amorphous multicomponent oxide with In, Ga and Zn cations in a mole ratio of 1:3:2, O atom (neighbours Ga at 1.86 Å (which has 4 O), Zn at 1.94 Å (4 O), In at 2.14 Å (5 O)), defect-free, melt-quenched sample 5 by HSE06 ΔSCF on r²SCAN geometries (remark: not checked against measurements; a learned potential made the glass) → O 1s core-level binding energy shift relative to the O average in the defect-free film -0.28 eV
rutile titanium(IV) oxide (P4_2/mnm), Ar at an interstitial site (Ar_i) by DD-RSH-CAM → dNN(Ar–O) at q = 0 2.36 angstrom
gas-phase dissociative electron attachment e⁻ + P(OMe)2 → P(OMe) + OCH3⁻ by ωB97M-V//ωB97X-D3(BJ) (remark: not checked against measurements) → thermochemical threshold Eth(0 K) 2.16 eV
wz-GaN with Si and compensating vacancies on 12.5% and 4.17% of the cation lattice sites, respectively, σ = 0, single SQS configuration, Ga40Si6N48 by hybrid DFT (HSE06) (remark: not checked against measurements) → static dielectric constant perpendicular to c at fixed strain 9.29, static dielectric constant along c at fixed strain 10.29
dissociation of adsorbed CH3CH(CH3)CH(CH3)CH3 into adsorbed CH3CH(CH3)C(CH3)CH3 and adsorbed H on the Ru/Si-terminated (110) surface of CsCl-type RuSi by harmonic transition-state theory on RPBE//rev-vdW-DF2 (remark: the barrier may be too low, as DFT didn't follow the whole path; the reactant is unbound in this method, so this means little) → log10(k1/s⁻¹), forward step, T = 200 °C -6.4, log10(k1/s⁻¹), forward step, T = 300 °C -3.2, log10(k1/s⁻¹), forward step, T = 400 °C -0.9
amorphous InGaZnO4 cooled from the melt at 270 K/ps, O atom (bonded to 2 In and 1 Ga at 1.92 to 2.13 Å), defect-free, melt-quenched sample 7 by LAK on r²SCAN geometries (remark: such values missed their lab check; a learned potential made the glass) → C_Q(¹⁷O) 5.36 MHz
Mo substituting for Ru at the Σ5 (310)[001] symmetric tilt grain boundary in CsCl-type RuAl, one solute atom per 0.84 nm² by DFT-PBEsol (remark: not checked against measurements) → change in ideal work of separation per segregant atom, Rice-Wang thermodynamic model, segregant at its most favourable site on either fracture surface (negative if embrittling) -0.26 eV
amorphous In-Zn oxide (In:Zn = 1:1), Zn atom (bonded to 4 O; 2.25 Å from the defect) at an O vacancy holding one H (charge -1; as H on metal; the missing O was bonded to 4 In; nearest metals In at 1.9 Å, In at 2.1 Å, In at 2.3 Å, In at 2.6 Å and Zn at 3.1 Å) by DFT (r2SCAN) (remark: not checked against measurements; a learned potential made the glass; it may ionize in a larger cell; metals trap two of the electrons, and in HSE06 such forms are almost never as stable as charge +1; without the cell's charged background, about 0.2 eV higher per unit of positive charge; with the core hole its sign may differ) → initial-state contribution to the Zn 1s binding energy shift from the average over Zn atoms in the defect-free film -0.04 eV, change in the atom's initial-state Zn 1s binding energy on introducing the defect 0.02 eV
gas-phase ligand exchange Mo(CH2CHCH2)Cp(CO)2 + BH3 → MoHCp(CO)2 + BH2CH2CHCH2 by transition-state theory with Eckart tunneling on PW6B95-D3(BJ)//ωB97X-D3(BJ) (remark: not checked against measurements) → common logarithm of the high-pressure limiting rate coefficient in cm³ molecule⁻¹ s⁻¹ at 100 °C -24.0, common logarithm of the high-pressure limiting rate coefficient in cm³ molecule⁻¹ s⁻¹ at 200 °C -20.3, common logarithm of the high-pressure limiting rate coefficient in cm³ molecule⁻¹ s⁻¹ at 300 °C -18.0, common logarithm of the high-pressure limiting rate coefficient in cm³ molecule⁻¹ s⁻¹ at 400 °C -16.9
amorphous In2O3 (a-In2O3), In atom (bonded to 5 O; to 6 O without the defect; 2.85 Å from the defect) at an O vacancy holding two H (charge +2; as one H on metal and a hydroxyl; the missing O was bonded to 4 In; nearest metals In at 2.1 Å, In at 2.5 Å, In at 2.8 Å, In at 2.9 Å and In at 3.5 Å) by HSE06 on r²SCAN geometries (remark: such values missed their lab check, which had only other elements; a learned potential made the glass) → quadrupole coupling constant C_Q of ¹¹⁵In 193 MHz
Cl at the coincidence interface of Cu(111) with Al-terminated α-Al2O3(0001), one solute atom per 0.72 nm², matched at 13:4 surface cells, rotated by 13.9°, Al2O3 strained by -4.2% and -4.2% by DFT (r2SCAN) (remark: not checked against measurements; an idealized interface, with no sites tried inside the Al2O3; the cell's two interfaces act on each other across the thin layer) → minimum segregation energy over all sites, relative to a substitutional site in bulk Cu (negative if bound) -1.96 eV
Cu (Fm-3m), under a constant hydrostatic pressure of 4 GPa, in shear on (111) along [11-2], other stresses relaxed, stress and strain counted from the hydrostatic state by DFT (r2SCAN) → shortest Cu–Cu bond length at peak stress among bonds present in the unstrained crystal 2.46 angstrom, longest Cu–Cu bond length at peak stress (bonds as defined in the unstrained crystal) 2.66 angstrom
wurtzite ZnO with Ca on 4.17% of the cation sites, stress-free, one quasi-random Zn46Ca2O48 cell by DFT (r2SCAN) (remark: not checked against measurements) → static dielectric constant perpendicular to c at fixed strain 8.71, static dielectric constant along c at fixed strain 9.65
zinc-blende gallium monoarsenide (F-43m), C at an interstitial site (C_i), charge 0, spin 1, about Cs symmetry, nucleus: As with 4 Ga at 2.43 to 2.45 Å, 3.48 Å from the atom with the most spin, mean of 4 alike by r²SCAN on HSE06 geometries → CQ(⁷⁵As) -14.8 MHz, net unpaired spin inside the atomic Voronoi polyhedron 0.031 electrons
amorphous SiO2 with a methylated surface, used as a model of SiOCH, having 2.8 Si-CH3 and 1.4 OH per square nanometer, reaction O-H* + MoCp2H2 → O-MoH2(C5H5)* + CpH (MoCp2H2 = bis(cyclopentadienyl)dihydridomolybdenum), 1.45 nm² supercell by HSE06-D3(BJ)//r²SCAN+rVV10 (remark: r2SCAN+rVV10 missed its lab check on barriers; one patch of a glass that a learned potential made; the slab may have a lower form) → surface reaction barrier starting from the adsorbed state 1.99 eV, transition-state energy relative to the separated reactants 0.98 eV
InGaZnO4 (R3m) with Si on 6.25% of the In sites (7.7×10²⁰ cm⁻³), crystal with Ga and Zn in separate layers, periodic array of neutral dopants, at the undoped r2SCAN lattice, no spin-orbit coupling by DFT (r2SCAN) (remark: the same calculation in HSE06 missed its lab check) → free-carrier optical mass for light polarised along c (rigid-band host, equal electron concentration) 0.395 mₑ, conductivity effective mass perpendicular to c (pristine host, rigid-band model, same electron density) 0.389 mₑ
Cu substituting for Co at the coincidence interface of B20 CoSi(001) with Ti-terminated TiN(111), substituting on the most compressed Co site, one solute atom per 1.15 nm², matched at 6:15 surface cells, rotated by 0°, TiN strained by 1.5% and -2.4% by DFT (r2SCAN) (remark: not checked against measurements; an idealized interface, with no sites tried inside the TiN; the host has moments that may be an artifact; the interface was relaxed in a higher electronic state) → ΔE_seg from a substitutional site in bulk CoSi (negative = attractive) 0.11 eV
bulk SiGe (F-43m) in which 3.12% of the germanium sites are occupied by bismuth (impurity density 7.3×10²⁰ cm⁻³), ordered alloy, periodically repeated neutral dopants, lattice constants fixed at the undoped r2SCAN values, no SOC by HSE06 on r²SCAN geometries (remark: not checked against measurements) → EF − E_CBM of the pure host at equal electron concentration with a homogeneous compensating background charge 0.244 eV
gas-phase ion-pair formation e⁻ + Hf(OMe)4 → Hf(OMe)3⁺ + OCH3⁻ + e⁻ by PBE0-D3(BJ)//ωB97X-D3(BJ) (remark: not checked against measurements) → thermochemical threshold Eth(0 K) 9.47 eV
Σ7 (321)[-111] symmetric tilt grain boundary in bcc W, extension normal to the interface at 0 K, in-plane cell vectors frozen, 60-site bicrystal, minimum width 5.5 Å, interfaces 13 Å apart, 450 eV kinetic energy cutoff, strain relative to the solute-free bicrystal length, tensile stress positive by DFT (r2SCAN) (remark: not fully relaxed) → normal stress under 12% tensile strain 18.4 GPa
initially bare AlN(10-10), after adsorbing 2.2 F per nm², 0.93 nm² cell by r²SCAN+rVV10 (remark: from a provisional projection) → ICOHP_avg,before of retained Al–N back bonds for surface Al that ends up bonded to 1 added F -6.41 eV, mean ICOHP of remaining aluminum–nitrogen back bonds after the modification at surface Al attached to 1 added F -5.52 eV
MoH2Cp2 adsorbed on Mo(110) precovered with 11.4 H per nm², 1.75 nm² cell by optB88-vdW//rev-vdW-DF2 (remark: the same calculation in rev-vdW-DF2 missed its lab check on clean surfaces; an adsorbed state may be short-lived) → chemisorption or physisorption energy (negative if bound) -3.21 eV
one Zn atom on free-standing monolayer 1H-TaS2 with one Ta vacancy by r²SCAN+rVV10 on rev-vdW-DF2 geometries (remark: this method missed its lab check; noisy, as this method makes the sheet falsely magnetic) → adsorption energy at the most stable site, relative to the isolated atom (positive = bound) 3.92 eV, relative energy of the permeation transition state (reference: isolated atom) -3.03 eV, energy at the most stable site relative to an adatom on the pristine sheet -3.00 eV, energy change from an adatom on the pristine sheet to the transition state for crossing the sheet -2.11 eV
β-trisilicon tetranitride, P at the N position (PN), N site in a shell of 3 Si, mean radius 1.74 Å, charge states -1 and -2 with net moments of 1 μB and 0 μB respectively, the -2 state being metastable by DD-r²SCAN (remark: one charge is never the lowest (negative U); such barriers missed their lab check, and real ones can be far lower) → classical electron capture barrier at charge -1 from the configuration coordinate diagram 0.05 eV, Marcus-theory energy barrier to electron capture, initial charge -1 0.06 eV, hole capture barrier from Marcus theory (initial charge state -2) 2.45 eV